Computed values

[r2SCAN+rVV10] clean Si(111)-2×2 with adatoms, reaction B(CH3)3(g) → B(CH3)2* + CH3* (dissociative adsorption; B(CH3)2 goes to the Si rest atom and CH3 to the Si adatom) at an adatom and the nearest rest atom (bare Si and bare Si), 1.54 nm² cell: TS distance between the B and Si atoms that become bonded = 2.14 Å, TS distance between the C and Si atoms that become bonded = 2.31 Å, transition-state interatomic distance of the B–C bond broken in the reaction = 1.92 Å, lower bound on the magnitude of the imaginary frequency at the transition state = 584 cm⁻¹
[CCSD(T)//ωB97X-D3(BJ)] gas-phase reaction between Ga(CH3)3 and atomic Br yielding Ga(CH2)(CH3)2 and HBr by abstraction (remark: the same calculation in ωB97M-V missed its lab check on activation energies; the saddle lies below the separated products; its basis overbinds saddles with such heavy atoms, so the barrier is probably too low): enthalpy of the doublet transition state relative to the separated reactants at 298 K = 31.4 kJ/mol
[rev-vdW-DF2//r2SCAN+rVV10] fivefold site of ScF3(100), ligand transfer F* + AlCl(CH3)2 → CH3* + AlFCl(CH3), which hands CH3 to a top Sc atom (originally bonded to 5 F; already with 2 CH3 in place of as many F), 1.62 nm² cell (remark: not checked against measurements; a ligand lies under the surface in that form): energy of the separated products relative to the separated reactants, in the most stable surface configuration found = 0.84 eV
[DD-RSH-CAM] Zn7MgSe8 (F-43m), Cr_Zn, an ordered alloy, on the 4b site with 4 Se neighbours at a mean 2.47 Å: shortest Cr–Se bond length, q = +1 = 2.43 Å, magnitude of the Cr displacement from its lattice site for defect charge +1 = 0.08 Å, shortest Cr–Se bond length, q = 0 = 2.52 Å, magnitude of the Cr displacement from its lattice site for defect charge 0 = 0.02 Å, shortest Cr–Se bond length, q = -1 = 2.57 Å, magnitude of the Cr displacement from its lattice site for defect charge -1 = 0.00 Å
[LAK with a full core hole on r2SCAN geometries] gallium zinc oxide (amorphous, 5 Ga per 1 Zn), O atom (of a hydroxyl; neighbours Ga at 1.85 Å (which has 4 O), Zn at 2.01 Å (5 O); H at 0.966 Å; 0.97 Å from the defect) at interstitial H (charge +1; as a hydroxyl; nearest metals Ga at 2.5 Å, Zn at 2.6 Å, Ga at 2.8 Å, Ga at 3.4 Å and Zn at 3.5 Å) (remark: such values missed their lab check; a learned potential made the glass; includes a lasting rearrangement of the glass): shift in the O K-edge absorption threshold with respect to the same atom without the defect = 2.06 eV, O K-edge XAS spectral centroid relative to that of the same atom in the absence of the defect = 0.92 eV
[DD-PBE0 on HSE06 geometries] β-trisilicon tetranitride, Ag_Si, charge -2, spin 1/2, about Cs symmetry, nucleus: N with 2 Si at 1.65 Å and 1 Ag at 2.05 Å, 2.05 Å from the atom with the most spin: isotropic hyperfine parameter A_iso of ¹⁴N = 19.8 MHz, ¹⁴N dipolar HFCC A_dip (A∥ = A_iso + 2A_dip) = 4.82 MHz, ¹⁴N nuclear quadrupole coupling constant = -1.93 MHz, ∫(ρ↑ − ρ↓) dV over the atom's Voronoi cell = 0.096 electrons
[LAK on r2SCAN geometries] amorphous indium gallium zinc oxide with an atomic ratio of In:Ga:Zn = 2:1:2, In atom (bonded to 6 O; 2.86 Å from the defect) at interstitial H (charge -1; as a hydroxyl; nearest metals Zn at 2.6 Å, In at 2.6 Å, In at 2.9 Å, In at 2.9 Å and In at 3.0 Å) (remark: such values missed their lab check, which had only other elements; a learned potential made the glass; it may ionize in a larger cell; metals trap two of the electrons, and in HSE06 such forms are almost never as stable as charge +1): ¹¹⁵In nuclear quadrupole coupling constant (C_Q) = -187 MHz
[HSE06 on r2SCAN geometries] amorphous indium gallium zinc oxide with an atomic ratio of In:Ga:Zn = 1:1:4, Zn atom (neighbours O at 1.88, 1.89 and 1.91 Å; nearest metal Zn at 2.87 Å; 2.3 Å from the defect) at an O vacancy holding one H (charge 0; as H on metal; the missing O was bonded to 1 Ga and 2 Zn; nearest metals Ga at 1.9 Å, Zn at 2.0 Å, Zn at 2.3 Å, In at 2.8 Å and Zn at 3.5 Å) (remark: a learned potential made the glass; it may ionize in a larger cell; this form is never the stable one in HSE06): s-like net spin within the atom's PAW radius = 0.003 electrons, atomic p spin population (PAW sphere) = 0.004 electrons, l = 2 spin population in the atom's PAW augmentation sphere = 0.002 electrons
[detailed balance with unit sticking on r2SCAN+rVV10//rev-vdW-DF2] ScCp3 adsorbed on Sc/Si-terminated ScSi(010) (axes c < a < b) (remark: the same calculation in rev-vdW-DF2 missed its lab check on binding energies; an adsorbate's ring lies on the surface, and has nearly left its metal): desorption rate constant at 200 °C, log10(k/s⁻¹) = -2.9, desorption rate constant at 300 °C, log10(k/s⁻¹) = 0.7, desorption rate constant at 400 °C, log10(k/s⁻¹) = 3.3
[r2SCAN-D4//ωB97X-D3(BJ)] gaseous La(iPr-fmd)3, name: tris(N,N'-diisopropylformamidinato)lanthanum (remark: not checked against measurements): IP_vert = 6.48 eV, adiabatic ionisation potential (AIP) = 6.53 eV
[RPBE on rescaled r2SCAN geometries] tantalum heminitride (P-3m1), freestanding [10-10]-oriented nanowire, 0.44 nm in diameter,, 6 atoms per repeat, as Ta4N2 (remark: functionals differ widely on its moments; another spin state competes): maximum atomic magnetic moment = 0.19 Bohr magnetons, algebraically smallest magnetic moment on any atom (largest moment defined as positive) = 0.04 Bohr magnetons, sum of local magnetic moments per 6-atom cell = 0.84 Bohr magnetons
[HSE06 on r2SCAN geometries] amorphous In-Ga-Zn oxide (In:Ga:Zn = 1:4:1), Zn atom (neighbours O at 1.88, 1.89, 2.06 and 2.49 Å; nearest metal Ga at 2.92 Å; 2.95 Å from the defect) at interstitial H (charge +1; as a hydroxyl; nearest metals Ga at 2.3 Å, Ga at 2.6 Å, In at 2.7 Å, Zn at 3.0 Å and Ga at 3.2 Å) (remark: such values missed their lab check; a learned potential made the glass; the sign means little, as η is near 1): ⁶⁷Zn NMR quadrupolar coupling parameter C_Q = -44.6 MHz, quadrupolar asymmetry parameter ηQ = 1
[RPBE-D3//r2SCAN+rVV10] AlMe2(OiPr) adsorbed on fluorinated bixbyite In2O3(111), with 3.4 bridging F per nm², coverage 0.56 per nm², reacted: split into AlC4H10O (on F, In and O) and CH3 (on O), 1 Al-C bond opened (remark: not checked against measurements; electrons probably enter the slab's conduction band, so it's sensitive to the cell and method; counts from the monomer, though the vapour can be largely dimers; other products may be lower): reactive adsorption energy relative to the gas-phase molecule (negative = exothermic) = -2.99 eV
[r2SCAN+rVV10//rev-vdW-DF2] C54-TiSi2(111) surface step SiH3Cl(a) → SiH2Cl(a) + H(a) (Si-terminated, 3.7 N(CH3)2/nm² preadsorbed), 1.36 nm² cell (remark: the same calculation in rev-vdW-DF2 missed its lab check on clean surfaces' barriers; the layer rearranges into a higher form than its reference, and a lower one may exist; no saddle, as the path falls straight to the products): proposed-path E_max relative to infinitely separated product adsorbates = 0.24 eV
[r2SCAN+rVV10] Ga2SeTe2 quintuple layer of α-In2Se3 type (Te-Ga-Se-Ga-Te from the top), in a form that is polar, but stacked as AbBaC, on its own relaxed lattice (remark: not checked against measurements; the gap closes away from the polar form, so it's sensitive to the k-mesh; the polar form has no barrier to reversal): relative energy (polar phase set to zero) = 20.28 meV per 5-atom cell
[B2GP-PLYP-D3(BJ)//ωB97X-D3(BJ)] gas-phase dissociative electron attachment e⁻ + Se(NEtMe)2 → Se(NEtMe)⁻ + NEtMe (remark: not checked against measurements): thermodynamic energy threshold E_thr at 0 K = 0.34 eV
[PBEsol on rescaled r2SCAN geometries] TaN (P-62m), I trapped at a vacancy of N (remark: not checked against measurements; the small cell strains the interstitial, raising its energy; the small cell strains the trapped impurity, raising its energy): log10 of the vacancy-to-host-atom ratio at which half of the iodine is trapped at 100 °C = -44.5, log10 of the vacancy-to-host-atom ratio at which half of the iodine is trapped at 400 °C = -24.6, log10 of the vacancy-to-host-atom ratio at which half of the iodine is trapped at 800 °C = -15.3
[LDA] Gd-doped layered hexagonal GaN (33.3% of cation sites, layers held flat), clamped to the wurtzite phase's (0001) plane at +2% biaxial strain, one quasi-random Ga32Gd16N48 cell (remark: not checked against measurements): lattice parameter a = 3.441 Å, c-axis length = 4.992 Å
[r2SCAN+rVV10] antipolar Pbca phase of Hf0.75Zr0.25O2 with Ba substituted on 3.12% of the cation sites and 1.56% of the O sites vacant for charge compensation, stress-free, one quasi-random Hf23Zr8BaO63 cell: mean qB(Ba) = 1.53 e, mean qB(Hf) = 2.73 e, mean qB(Zr) = 2.68 e, mean qB(O) = -1.36 e
[r2SCAN] amorphous indium gallium zinc oxide with an atomic ratio of In:Ga:Zn = 2:1:3, In atom (with a share of the trapped electrons; neighbours O at 2.16, 2.17, 2.25, 2.26 and 2.61 Å; nearest metal Zn at 2.62 Å; 2.06 Å from the defect) at an O vacancy (charge 0; the missing O was bonded to 2 In and 1 Zn; nearest metals Zn at 1.3 Å, In at 2.1 Å, In at 2.2 Å, Ga at 2.9 Å and Ga at 3.0 Å) (remark: a learned potential made the glass): ns(defect) − ns(no defect) within the same atom's sphere = 0.12
[DD-r2SCAN] zinc monoxide, V_O–Cu_Zn pair, net spin 0 μB at charge +1 and 1 μB at charge 0 (remark: one charge is never the lowest (negative U)): mass-weighted structural difference ΔQ = (Σ mi ΔR_i²)^½ between charge states +1 and 0 = 11.09 amu^½ Å, max. atomic displacement, +1/0 = 0.75 Å
[r2SCAN] NbP (I41md), free-standing 1.84 nm thick (100) film, 11 atomic layers, 300 K, current along [010] (remark: not checked against measurements; magnetic here, unlike the bulk, perhaps spuriously; functionals differ widely on its moments; very sensitive to the Fermi level): ballistic Landauer conductance per width = 3.94 G₀/nm, area-normalized ballistic conductance = 0.166 ×10¹⁵ S/m², conductance per unit cross section relative to bulk in the ballistic limit = 2.75, (σ/τ)/(σ/τ)_bulk at equal constant τ = 1.36, majority-spin ballistic conductance fraction G_maj/(G_maj + G_min) = 51 %
[RPBE] single Pd adatom at a triangular-microfacet step edge (B step) on the (111) face of Cu (remark: the same calculation in r2SCAN+rVV10 missed its lab check on barriers): migration barrier on the upper terrace, by hopping = 0.039 eV, activation energy for adatom hopping along the foot of the step = 0.346 eV, downhill hopping barrier across the step, from the upper edge = 0.622 eV, excess energy of the hop-down transition state over the terrace-hop transition state = 0.542 eV, exchange barrier for interlayer transport down the step, measured from the upper-edge site = 0.119 eV, ESB for descent by exchange (descent transition state relative to terrace transition state) = 0.039 eV
[PBEsol on HSE06 geometries] 4H-SiC (P63mc), Re on Si's site, 4H polytype, charge +2, spin 1/2, on the quasi-cubic site of Si, about C1 symmetry, nucleus: Si with 4 C at 1.86 to 1.92 Å, 3.15 Å from the atom with the most spin, mean of 2 alike: ∫(ρ↑ − ρ↓) dV over the atom's Voronoi cell = 0.015 electrons